Calculated properties

TiNiAl6 in C2/m, #12, C2/m site ordering, fraction of unlike pairs = 50% by BLYP -> density of electronic states g(E) within roughly 0.4 eV on either side of the Fermi level 0.435 states/eV per atom
Hf3Zr2VN6 in P3m1, #156, +2% biaxial (0001) strain at constant perpendicular cell length by HISS -> density of electronic states g(E) within roughly 0.4 eV on either side of the Fermi level 0.256 states/eV per atom, strain energy 18.63 meV/atom, mean in-plane normal stress in the tension-positive convention 12.60 GPa
Nb3AlN2 in P6_3/mmc, #194, -3% biaxial (0001) strain at constant perpendicular cell length by DFT (PBEsol) -> density of electronic states g(E) within roughly 0.4 eV on either side of the Fermi level 0.597 states/eV per atom, strain energy 39.67 meV/atom, mean in-plane normal stress in the tension-positive convention -16.82 GPa
C2H6Te6 in P2_1/c, #14 by r2SCAN+D3(BJ) -> density of electronic states g(E) within roughly 0.4 eV on either side of the Fermi level 0.207 states/eV per atom
Fe2Rh8Zn2SnPb3 in I4/mmm, +1.6% uniaxial strain along [001] by DFT (r2SCAN) -> density of electronic states g(E) within roughly 0.4 eV on either side of the Fermi level 0.471 states/eV per atom, spin polarisation of the electronic states near the Fermi level -40.53 %, maximum atom-resolved spin moment 3.417 μB, strain energy 1.195 meV/atom, stress along the uniaxial loading direction (positive for tension) 1.782 GPa
CaAuAl in Pnma, #62 by DFT (PBEsol) -> density of electronic states g(E) within roughly 0.4 eV on either side of the Fermi level 0.453 states/eV per atom
TaSn3S2Se6 in P3m1, #156, under an applied pressure of 1.5 GPa by r2SCAN+D3(BJ) -> density of electronic states g(E) within roughly 0.4 eV on either side of the Fermi level 0.196 states/eV per atom
Ti4Ru2Fe4Ir2Zn3Ga in Fmm2, #42, under an applied pressure of 2 GPa by DFT (PBEsol) -> density of electronic states g(E) within roughly 0.4 eV on either side of the Fermi level 0.907 states/eV per atom, spin polarisation of the electronic states near the Fermi level -56.53 %, maximum atom-resolved spin moment 1.369 μB
La4Ni8AgAuSb6 in I-42m, #121 by DFT (r2SCAN) -> density of electronic states g(E) within roughly 0.4 eV on either side of the Fermi level 0.533 states/eV per atom
Sc3Ni2Cu in P-3m1, #164, -0.8% biaxial strain parallel to (0001) by DFT (PBEsol) -> density of electronic states g(E) within roughly 0.4 eV on either side of the Fermi level 0.709 states/eV per atom, strain energy 1.105 meV/atom, mean in-plane normal stress in the tension-positive convention -1.531 GPa
Ir2Ga5 in C2/c, #15 by OFR2 -> density of electronic states g(E) within roughly 0.4 eV on either side of the Fermi level 0.183 states/eV per atom
VNi2Si3 in P-4m2 by v2-sregTM -> density of electronic states g(E) within roughly 0.4 eV on either side of the Fermi level 0.616 states/eV per atom
Ba3Fe2CuO8 in Pmmm, on the lattice of Sr3Fe2CuO8 by DFT (PBEsol) -> density of electronic states g(E) within roughly 0.4 eV on either side of the Fermi level 0.239 states/eV per atom, spin polarisation of the electronic states near the Fermi level -32.40 %, maximum atom-resolved spin moment 2.635 μB
D022 VPt3, spin polarization neglected by DFT-LDA -> density of electronic states g(E) within roughly 0.4 eV on either side of the Fermi level 0.975 states/eV per atom
Zr3S2Se2Te2 in P-3m1, #164, P-3m1 site ordering, fraction of unlike pairs = 17% by r2SCAN+D3(BJ) -> density of electronic states g(E) within roughly 0.4 eV on either side of the Fermi level 0.239 states/eV per atom, total energy minus that of the P3m1 configuration in which 33% of pairs are unlike 1.717 meV/atom
NaCuZrTe3 in Cmcm, #63 by WC -> density of electronic states g(E) within roughly 0.4 eV on either side of the Fermi level 0.185 states/eV per atom
NbRe3S4Se4 in P-6m2 by rev-vdW-DF2 -> density of electronic states g(E) within roughly 0.4 eV on either side of the Fermi level 0.736 states/eV per atom
Ag2SbF8 in C2/m by rev-vdW-DF2 -> density of electronic states g(E) within roughly 0.4 eV on either side of the Fermi level 0.275 states/eV per atom
ordered Sb2Se0.5S0.5 in P-3m1, #164 by DFT (r2SCAN) -> density of electronic states g(E) within roughly 0.4 eV on either side of the Fermi level 0.467 states/eV per atom
Cu3Te6BrCl2 in P1, #1 by DFT (r2SCAN) -> density of electronic states g(E) within roughly 0.4 eV on either side of the Fermi level 0.251 states/eV per atom
Mo2Se3Te in Pm by optB88-vdW -> density of electronic states g(E) within roughly 0.4 eV on either side of the Fermi level 0.319 states/eV per atom
Ag3AlF8 in C222, #21, uniaxial strain ε = -1% along [100] by AM05 -> density of electronic states g(E) within roughly 0.4 eV on either side of the Fermi level 0.532 states/eV per atom
Ta5WNb6 in Immm, #71 by DFT (r2SCAN) -> density of electronic states g(E) within roughly 0.4 eV on either side of the Fermi level 1.242 states/eV per atom, Voigt–Reuss–Hill shear modulus 53.84 GPa, VRH Young's modulus 148.0 GPa, isotropic Poisson ratio (VRH) 0.374, polycrystalline longitudinal sound velocity 4.582 km/s, polycrystalline shear wave velocity 2.053 km/s
Sc3Ti3P2As3Sb in Cm by DFT (PBEsol) -> density of electronic states g(E) within roughly 0.4 eV on either side of the Fermi level 0.454 states/eV per atom